{"formula": "Ag2IF", "sg": "Cmce", "xc": "r²SCAN+rVV10", "E_above_hull [meV/atom]": 29, "cohesive energy E_c [eV/atom]": 2.89, "calculated density [g cm⁻³]": 7.23, "ΔE_f with SOC [eV/atom]": -0.716}
{"formula": "LaN", "sg": "Pmmn", "xc": "r²SCAN", "E_above_hull [meV/atom]": 11, "cohesive energy E_c [eV/atom]": 5.88, "calculated density [g cm⁻³]": 6.79, "expt.": "LaN (Fm-3m): cohesive energy = 1205 kJ/mol (heats of formation), density = 6.73 g/cm³"}